Calculations on a (02-21)-oriented surface of CaOs3PtSb12 (space group R-3) with DFT (r2SCAN) (remark: may be polar) yield a surface energy σ of 0.96 J m-2.
With r2SCAN+rVV10, we obtain for a (112)-oriented surface of CaSn4Te5 (space group I4/mmm) (remark: perhaps lowered by a distortion) a surface energy σ of 0.37 J m-2.
Calculations on a (017)-oriented surface of Cs2In2Sb2I (space group Immm) with r2SCAN+rVV10 yield a surface energy σ of 0.28 J m-2.
Calculations on a (102)-oriented surface of Zn2AsI (space group I-42d) with r2SCAN+rVV10 yield a surface energy σ of 0.52 J m-2.
Calculations on the (10-10) surface of Bi2Nb3Te5 (space group R3m) with r2SCAN+rVV10 (remark: may be polar) yield a surface energy σ of 1.04 J m-2.
With DFT (r2SCAN), we obtain for a (100)-oriented surface of GeSi3 (space group Pna2_1) a surface energy σ of 1.24 J m-2.
With DFT (r2SCAN), we obtain for the (110) surface of Heusler LiAg2Sn (space group Fm-3m) a surface energy σ of 0.69 J m-2.
With DFT (r2SCAN), we obtain for a (012)-oriented surface of phosphorus pentoxide (P2O5) (space group Pnma) a surface energy σ of 0.54 J m-2.
With DFT (r2SCAN), we obtain for a (01-12)-oriented surface of SiBCP (space group P3m1) (remark: may be polar) a surface energy σ of 2.37 J m-2.
Calculations on the (010) surface of LiHfO(AsO4) (space group Pnma) with DFT (r2SCAN) yield a surface energy σ of 1.00 J m-2.
Calculations on a (001)-oriented surface of CsInBiSb3 (space group Pnma) with r2SCAN+rVV10 (remark: may be polar) yield a surface energy σ of 0.48 J m-2.
With DFT (r2SCAN), we obtain for a (101)-oriented surface of Rh2Te (space group I4/mmm) a surface energy σ of 1.00 J m-2.
With DFT (r2SCAN), we obtain for a (001)-oriented surface of Cu3Sc7Ge4W12S42 (space group P1) a surface energy σ of 0.07 J m-2.
With DFT (r2SCAN), we obtain for a (001)-oriented surface of LaErSc2O6 (space group Pmc2_1) a surface energy σ of 1.34 J m-2.
Calculations on a (011)-oriented surface of AgGeSbS3 (space group P2_1/c) with DFT (r2SCAN) yield a surface energy σ of 0.21 J m-2.
Calculations on the (101) surface of Mg2HgZnTe4 (space group I-4) with r2SCAN+rVV10 yield a surface energy σ of 0.55 J m-2.
With r2SCAN+rVV10, we obtain for a (203)-oriented surface of CdAs4 (space group P4_12_12) (remark: may be polar) a surface energy σ of 0.67 J m-2.
Calculations on a (110)-oriented surface of ErZr3Ru4 (space group Im-3m) with r2SCAN+U yield a surface energy σ of 2.26 J m-2.
Calculations on a (11-20)-oriented surface of dysprosium orthogallate (DyGaO3) (space group R3m) with DFT (r2SCAN) yield a surface energy σ of 1.03 J m-2.
Calculations on the (210) surface of PaCoPb (space group F-43m) (no spin) with DFT (r2SCAN) (remark: perhaps lowered by a distortion) yield a surface energy σ of 1.28 J m-2.
With DFT (r2SCAN), we obtain for the (12-32) surface of Hf6WO6N6 (space group R-3) a surface energy σ of 1.66 J m-2.
With DFT (PBEsol), we obtain for a (10-13)-oriented surface of DyNbB4 (space group P6/mmm) a surface energy σ of 2.94 J m-2.
Calculations on a (010)-oriented surface of Sr2LaGeN (space group Pnma) with DFT (r2SCAN) (remark: may be polar) yield a surface energy σ of 0.89 J m-2.
With DFT (r2SCAN), we obtain for a (211)-oriented surface of Ta9VO25 (space group I-4) (remark: may be polar) a surface energy σ of 1.43 J m-2.